DFT results

- Y<sub>4</sub>C<sub>2</sub>O (Imma): DFT-r2SCAN states at the Fermi level per eV per atom of its element (Y 4d) 0.33, states at the Fermi level per eV per atom of its element (C 2p) 0.071, states at the Fermi level per eV per atom of its element (O 2p) 0.022
- Ta<sub>2</sub>Ru<sub>3</sub>Sn (Pmmm): DFT-r2SCAN field gradient Vzz (Ta) 5.18 ×10²¹ V/m², field gradient's asymmetry (Ta) 0.17, quadrupole coupling size (Ta) 397 MHz, highest NQR line (Ta) 84.8 MHz, field gradient Vzz (Sn) -7.77 ×10²¹ V/m², field gradient's asymmetry (Sn) 0.82
- ZnSiO3 (Ibam), holes: HSE06+SOC (remark: The holes are so heavy that they may hop rather than move in bands, which the calculation assumes) highest power factor over relaxation time (300 K) 13 ×10¹⁰ W/(m K² s), highest power factor over relaxation time (600 K) 15 ×10¹⁰ W/(m K² s), highest power factor over relaxation time (900 K) 17 ×10¹⁰ W/(m K² s)
- SnAs<sub>4</sub>Te<sub>7</sub> (P-3m1): HSE06+SOC undoped conductivity over relaxation time (c, 300 K) 0.058 ×10¹⁸ per Ω m s, undoped conductivity over relaxation time (c, 600 K) 0.54 ×10¹⁸ per Ω m s, undoped conductivity over relaxation time (c, 900 K) 1.7 ×10¹⁸ per Ω m s
- PtC8H12S4 (P-1): r²SCAN+rVV10 shifted to the HSE06 gap direct absorption at 589 nm 5.8 per μm
- Cs2CrBr2Cl2 (Cmce): r²SCAN+SOC orbital moments (spins along b, Cr) -0.007 μB, orbital moments (spins along c, Cr) -0.007 μB
- Mg2Ge2As3P (C2): DFT-r2SCAN vibrational free energy (298 K) -8 meV/atom
- I4mm Pb<sub>2</sub>ZrTiO<sub>6</sub>(110) [perovskite (100)]/Fm-3m MgS(100) stack: r²SCAN+rVV10 with HSE06 band edges (remark: this method missed its lab check) conduction offset (film less substrate) -1.49 eV
- MgCdSe<sub>2</sub> (P3m1), Cd<sub>i</sub> center: r²SCAN+rVV10 with HSE06 band edges (remark: further charges may be stable) transition level above valence band (+2/+1) 1.79 eV, transition level below conduction band (+2/+1) 0.57 eV
- La7ReCl12 (R-3): r²SCAN+rVV10 computed band gap 0.34 eV
- TlBiS2 (R-3m), Bi vacancy: DFT-HSE06 transition level above valence band (+1/-3) 0.20 eV, transition level below conduction band (+1/-3) 0.64 eV
- SrNiAuP (P4/nmm), 197Au Mössbauer spectrum: DFT-r2SCAN quadrupole splitting (Au) 4.06 mm/s, field gradient Vzz (Au) 38.3 ×10²¹ V/m², field gradient's asymmetry (Au) 0.00
- Cu2HgSnTe2S2 (Fmm2): r²SCAN+rVV10 rms displacement along one axis at 0 K (Cu) 0.055 Å, rms displacement along one axis at 0 K (Hg) 0.046 Å, rms displacement along one axis at 0 K (Sn) 0.040 Å, rms displacement along one axis at 0 K (Te) 0.041 Å, rms displacement along one axis at 0 K (S) 0.054 Å
- SrFeO<sub>2</sub>Br (C2/m): r²SCAN+SOC orbital moments (spins along [0.44 1 −0.31], Fe) 0.018 μB, orbital moments (spins along [−0.17 1 0.18], Fe) 0.017 μB
- stibnite Sb<sub>2</sub>S<sub>3</sub>, O<sub>S</sub> center, 4c site (0.2, 0.25, 0.31), most favorable growth conditions for this defect: r²SCAN+rVV10 with HSE06 band edges formation energy with Fermi level at valence band top (charge +2) 0.81 eV, formation energy with Fermi level at valence band top (charge 0) 0.69 eV
- 6R-CaGe<sub>2</sub> (R-3m), positive charge carriers (holes): r²SCAN+SOC (remark: The undoped crystal's own electrons and holes change the coefficient by 10 μV/K or more up to 10²⁰ per cm³ at 300 K, up to 10²⁰ at 600 K and up to 10²⁰ at 900 K, and the second set's often at heavier doping and lower temperature too. Those values, of which some even have their sign reversed, hang on the overlap, and on giving electrons and holes the same relaxation time. r2SCAN can close a real gap. HSE06 gives these bands no gap) highest power factor over relaxation time (600 K) 2.4 ×10¹⁰ W/(m K² s)